Calculated properties

LuHf3Be4Ge3Si in P-6m2 was studied in r²SCAN, where its enthalpy of formation equals -0.63 eV atom⁻¹.
the V2BeSi3(010) surface in C222_1, No. 20 was studied in r²SCAN, where its work function Φ equals 3.49 eV.